| compound | symmetry | system | functional | remark | result |
|---|---|---|---|---|---|
| TiTaSn4 | I4/mcm | neutral tantalum vacancy, 24-atom cell | HSEsol | - | density of states within about 0.4 eV of the Fermi level 0.453 states/eV per atom |
| ScV2Ga4 | I4/mmm | neutral vanadium-on-scandium antisite defect, 28-atom cell | PBEsol+DMFT | - | largest lasting moment of a d shell in the paramagnet 1.473 μB; largest instantaneous moment of a d shell 2.456 μB |
| GaAl2PSb2 | Imm2 | - | DFT (LDA) | - | hole mass (harmonic mean over directions) 0.143 m_e |
| W5Ag3 | Immm | - | EAM (force field) | doubtful: it relaxed to a cell whose proportions differ from the given one's by over 8% | lowest optical phonon at the zone centre (negative if imaginary) 50.26 cm⁻¹ |
| Ta3NbP4 | Imm2 | neutral phosphorus vacancy (next to 2 Nb and 4 Ta), 32-atom cell | DFT-r2SCAN | - | mean outward shift of the defect site's first shell of neighbours 0.016 Å; largest shift of a host atom 0.057 Å |
| In2Al3PSb4 | Imm2 | tin on the antimony site (site 2 of 4), 1 in 20 | DFT-HSE06 | doubtful | net spin moment of the cell 0.251 μB; largest spin moment on one atom 0.034 μB |
| SrMgIn2Al | I-4m2 | neutral strontium-on-indium antisite defect, 25-atom cell, from the pure elements | N12 | doubtful: it includes the strain energy of another functional's geometry | formation energy 1.85 eV |
| KCd2Zn2As3(11-20) surface | R-3m | 4.2 Å film | DFT-PBEsol | - | electron affinity 2.87 eV |